Calculated properties

| formula | symmetry | case | method | remark | result |
|---|---|---|---|---|---|
| Nb/1H-MoS2 free-standing monolayer with two adjacent top-face S monovacancies (one Nb atom) | - | - | r²SCAN+rVV10 | this method missed its lab check | −ΔE_ads at the most stable site, relative to the free atom 6.16 eV; transition-state energy for penetration relative to the free atom -2.46 eV; energy change on moving one Nb atom from the bulk to its most stable site 0.61 eV; transition-state energy for passing through the sheet, relative to bulk Nb 4.30 eV; energy at the most stable site relative to an adatom on the pristine sheet -3.50 eV; energy at the top of the pass-through path measured from the adatom state on the pristine monolayer 0.20 eV |
| gaseous PtCl2⁺ | - | quartet, cation of: platinum dichloride | PBE0-D3(BJ)//ωB97X-D3(BJ) | - | doublet-state electronic energy with respect to the quartet state 0.23 eV |
| O vacancy with added 2 F near the interface of orthorhombic Hf0.5Zr0.5O2(100) on amorphous SiO2 | - | 0.7 Å into the orthorhombic Hf0.5Zr0.5O2 from interface 1 | HSE06 hybrid DFT | one site in one model; shallow levels aren't counted | stable charge across the gap of orthorhombic Hf0.5Zr0.5O2 0.00 e |
| oxygen interstitial defect in amorphous In-Ga-Zn oxide of metal composition In:Ga:Zn = 1:1:4 | - | at a site where it rests at charge 0 as a peroxide ion, with O bonded to Zn at 2.02 Å, Zn at 2.06 Å, In at 2.62 Å, and O bonded to Zn at 2.03 Å, Zn at 2.05 Å, Zn at 2.10 Å | DD-PBE0 | a learned potential made the glass; not checked against measurements, and a related check on crystals missed; a single hole may be bound too weakly; one site in one model | effective correlation energy U_eff -0.47 eV |
| the gas-phase dissociative electron attachment e⁻ + Ge(OH)(acac) → Ge(OH) + acac⁻ | - | acac: acetylacetonato | PBE0-D3(BJ)//ωB97X-D3(BJ) | not checked against measurements | reaction threshold energy from thermochemistry at 0 K 1.31 eV |
| one F atom on free-standing graphene with a six-atom hole (one ring) whose 6 rim atoms each carry one H | - | - | rev-vdW-DF2 on r²SCAN+rVV10 geometries | barely checked against measurements | energy required to remove the atom from its most stable site to the free-atom state 2.99 eV; energy relative to ½ F2 (at its deepest site) -1.82 eV |
| anion dissociation (TiClBr2⁻ → TiBr2 + Cl⁻, gas phase) | - | - | ωB97M-V//ωB97X-D3(BJ) | not checked against measurements | reaction energy for dissociation at 0 K 3.09 eV |
| CH2CH/Al3Ti(110) (Al-terminated) | - | - | rev-vdW-DF2 | - | Bader charge on the adsorbate (net) -1.91 e; change in work function due to adsorption of one adsorbate per 1.4 nm² -0.21 eV; upper end of the adsorbate's harmonic vibrational spectrum 2930 cm⁻¹ |
| [Mn(C3H2O4)(H2O)4] dissolved in water | - | octahedral, sextet, ligand bound by 2 carboxyl O; ligand, in any protonation state: malonate | B3LYP-D4/C-PCM with no outer waters | - | highest vibrational wavenumber in the harmonic approximation 3835 cm⁻¹ |
| cubic Cu | Fm-3m, No. 225 | complex of an interstitial B atom and a substitutional P_Cu defect, 108-site supercell, 1.86 Å apart, sharing no host neighbours, B beside 5 Cu | RPBE on rescaled r²SCAN geometries | not checked against measurements; the lone B has another site of nearly the same energy | pair binding energy (positive when binding is favorable) 0.480 eV |
| SnS-type SnSe monolayer | - | at -4% biaxial strain, uniform polarization reversal at fixed lattice | r²SCAN+rVV10 | not checked against measurements | polarisation switching barrier 21.24 meV per 4-atom cell |
| 180° wall with an (010) wall plane in the polar o-phase (Pca2_1) of ZrO2 | - | with the tetragonal pattern reversed and the polar layers shifted by half a cell, at +1% biaxial strain across the polar axis | DFT (PBEsol) | not checked against measurements; the cell's two walls differ | DW energy 289.1 mJ/m²; Em of the whole wall for one step, with O retained in its cation tetrahedron 364.9 mJ/m² |